Mn_Si substitutional defect at the (111) twin boundary in MnP-type NiSi, 1 solute atom per 1.14 nm² / r2SCAN (remark: not checked against measurements; the cut leaves faces that lie above the crystal's plain ones) / Δ(2γ_int) per solute atom in the Rice-Wang model, solute in the as-cleaved position (negative = embrittling): -0.42 eV / ΔW_sep (solute at its as-cleaved surface site): -0.06 J/m² / surface binding energy of the solute with respect to a substitutional site in bulk NiSi, solute left in place on cleavage, negative for binding: -0.41 eV
ruthenium aluminide in No. 221, tensile loading in the [210] direction, uniaxial stress state / r2SCAN / length of the most stretched Ru–Ru bond at 12.5% tensile strain: 3.312 Å / length of the most stretched Ru–Ru bond at 15% tensile strain: 3.381 Å
amorphous oxide with a metal composition of In:Ga:Zn = 1:4:1, O atom (bonded to 2 Ga and 1 Zn; 3.71 Å from the defect) at an O vacancy holding two H (charge +2; as one H on metal and a hydroxyl; the missing O was bonded to 1 In, 1 Ga and 1 Zn; nearest metals Ga at 2.0 Å, In at 2.2 Å, Zn at 2.2 Å, Ga at 3.2 Å and Ga at 3.8 Å) / r2SCAN (remark: not checked against measurements; a learned potential made the glass; without the cell's charged background, about 0.2 eV higher per unit of positive charge; with the core hole its sign may differ) / initial-state contribution to the O 1s binding energy shift from the average over O atoms in the defect-free film: 0.34 eV / initial-state oxygen 1s core-electron binding energy minus that of the same atom without the defect: 0.00 eV
V_O–H pair near the amorphous HfO2/1L WS2 heterointerface, 1.1 angstroms inside the HfO2 (amorphous) from interface 1 / r2SCAN+rVV10 (remark: one site in one model; the defect moves or rebonds away from this site; a lower structure may be missing; the passivant doesn't stay bonded at the defect; not checked against measurements) / detachment energy of hydrogen as a free atom, with the charge state staying at +2: 0.53 eV
In-Ga-O in the amorphous phase (In:Ga at. ratio 3:1), O atom (bonded to 4 In; 3.87 Å from the defect) at interstitial H (charge -1; as a hydroxyl; nearest metals In at 2.6 Å, In at 2.6 Å, In at 3.0 Å, In at 3.0 Å and Ga at 3.2 Å) / r2SCAN (remark: such values missed their lab check; a learned potential made the glass; it may ionize in a larger cell; metals trap two of the electrons, and in HSE06 such forms are almost never as stable as charge +1; includes a lasting rearrangement of the glass) / C_Q(¹⁷O): -2.73 MHz / quadrupole asymmetry parameter η: 0.43
the transition state of the gas-phase abstraction Sc(Me-amd)3 + CH3 → Sc(CH3NC(CH2)NCH3)(Me-amd)2 + CH4, doublet path; Me-amd: N,N'-dimethylacetamidinate / ωB97X-D3(BJ) / breaking C–H bond length: 1.31 Å / order of the breaking carbon-hydrogen bond from Mayer analysis: 0.54 / length of the forming C–H bond: 1.39 Å / Mayer bond order of the forming C-H bond: 0.50
In-Zn-O in the amorphous phase (In:Zn at. ratio 5:1), Zn atom (bonded to 5 O; to 4 O without the defect; 2.53 Å from the defect) at interstitial H (charge -1; as a hydroxyl; nearest metals Zn at 2.5 Å, In at 2.6 Å, In at 2.6 Å, In at 2.7 Å and In at 3.1 Å) / r2SCAN (remark: not checked against measurements; a learned potential made the glass; it may ionize in a larger cell; metals trap two of the electrons, and in HSE06 such forms are almost never as stable as charge +1; includes a lasting rearrangement of the glass; without the cell's charged background, about 0.2 eV higher per unit of positive charge; with the core hole its sign may differ) / initial-state contribution to the Zn 1s binding energy shift from the average over Zn atoms in the defect-free film: -0.38 eV / initial-state zinc 1s core-electron binding energy minus that of the same atom without the defect: -0.73 eV
single tungsten adatom on Ta(110) whose surface layer is a quarter Pd / PBEsol (remark: the same calculation in r2SCAN+rVV10 missed its lab check on metal adatoms; the added element's arrangement is assumed) / E_ads (vs. isolated atom, negative = bound): -6.907 eV
Ti(CH3)Cl3 + SiH2Cl2 → Ti(SiHCl2)Cl3 + CH4 (silylation, gas phase) / transition-state theory with Eckart tunneling on ωB97M-V//ωB97X-D3(BJ) (remark: not checked against measurements) / log₁₀ of the rate coefficient in cm³ molecule⁻¹ s⁻¹ at 100 °C in the high-pressure limit: -31.5 / log₁₀ of the rate coefficient in cm³ molecule⁻¹ s⁻¹ at 200 °C in the high-pressure limit: -28.2 / log₁₀ of the rate coefficient in cm³ molecule⁻¹ s⁻¹ at 300 °C in the high-pressure limit: -25.9 / log₁₀ of the rate coefficient in cm³ molecule⁻¹ s⁻¹ at 400 °C in the high-pressure limit: -24.3
interstitial O near the interface of SiO2 on Si0.5Ge0.5(001) strained to Si, 0.8-Å depth in Si0.5Ge0.5 relative to interface 2, 2 Si first neighbours at q = 0 versus 2 at q = -2 / HSE06 (remark: one site in one model; the defect moves or rebonds away from this site; its depth differs with its charge; this method missed its lab check) / A_iso(73Ge) of the atom with the highest spin population, q = -1: -122.2 MHz
an O vacancy with added NH near the interface of amorphous HfO2 on amorphous InGaZn4O7, 0.2 Å into the amorphous HfO2 from interface 1 / HSE06 (remark: one site in one model; the defect moves or rebonds away from this site; a lower structure may be missing; the passivant doesn't stay bonded at the defect; a nearby site is lower; a lower state of another sort isn't counted; includes a wider rearrangement of the stack; an unsure charge correction; not checked against measurements) / binding energy E_B relative to the NH radical in vacuum (electron chemical potential at the VBM of amorphous InGaZn4O7, positive means bound): 6.54 eV
In-Ga-O in the amorphous phase (In:Ga at. ratio 2:1), In atom (bonded to 4 O; to 6 O without the defect; 2.73 Å from the defect) at an O vacancy (charge +2; the missing O was bonded to 4 In; nearest metals In at 2.2 Å, In at 2.4 Å, In at 2.6 Å, In at 2.7 Å and In at 3.5 Å) / HSE06 on r2SCAN geometries (remark: such values missed their lab check, which had only other elements; a learned potential made the glass; the sign means little, as η is near 1) / ¹¹⁵In quadrupolar coupling constant C_Q: 436 MHz
Ga-Zn-O in the amorphous phase (Ga:Zn at. ratio 1:1), Ga atom (bonded to 4 O; 3.00 Å from the defect) at interstitial H (charge -1; as a hydroxyl; nearest metals Ga at 2.3 Å, Zn at 2.4 Å, Zn at 2.6 Å, Zn at 2.7 Å and Zn at 2.9 Å) / LAK on r2SCAN geometries (remark: such values missed their lab check; a learned potential made the glass; metals trap two of the electrons) / ⁷¹Ga quadrupolar coupling constant C_Q: -19.1 MHz
(101)-oriented alpha-cristobalite SiO2 with a silanol number of 4.9 OH/nm2 (all single silanols), reaction O-InEt2* + NH3 → O-InEt(NH2)* + C2H6 (co-reactant's ligand exchange; following O-H* + InEt3 → O-InEt2* + C2H6; the grafted In is bonded to one O and one OH of the surface), calculated in a cell of 1.63 square nanometers / HSE06-D3(BJ)//r2SCAN+rVV10 with a ωB97M-V cluster correction (remark: not checked against measurements; includes a rearrangement of the surface) / E_ads before reaction (negative = bound): -0.80 eV
interstitial Si near the interface of HfO2/SiO2 on Si(001), 2.5 Å into the amorphous HfO2 from interface 2, the first interface of SiO2 with HfO2, bonded to 1 Hf + 3 O at charge +2, bonded to 1 Hf + 3 O at charge 0 / HSE06 (remark: one site in one model; one charge is only metastable; the glass itself may hold the carrier; includes a wider rearrangement of the stack; not converged with the cell's size; this method missed its lab check; includes rebonding) / ΔQ (+2/+1): 16.2 amu^½ Å
Ge(110), with one H on each top Ge atom, etch step (*Ge)(*GeH)GeF2 + HF(g) + HF(g) → (*Ge)GeF3 + *GeH2 + HF(g) (HF breaking the Ge-Ge chain bond, with a second HF as the proton's relay; once the site has reacted with 1 HF), 1.36 nm² cell / transition-state theory on r2SCAN+rVV10 (remark: this method missed its lab check on barriers) / base-10 logarithm of the first-order rate constant in s⁻¹ for reaction of the adsorbed reactant at 25 °C: -15.8 / base-10 logarithm of the first-order rate constant in s⁻¹ for reaction of the adsorbed reactant at 250 °C: -4.0 / base-10 logarithm of the first-order rate constant in s⁻¹ for reaction of the adsorbed reactant at 600 °C: 2.3